Simulation summary

[RPBE on rescaled r2SCAN geometries] NbAl3 (niobium trialuminide) [I4/mmm], migration of the boron interstitial (remark: not checked against measurements): Em (3D diffusion, without ZPE) = 2.26 eV, Em for 3D diffusion (incl. r2SCAN ZPE) = 2.22 eV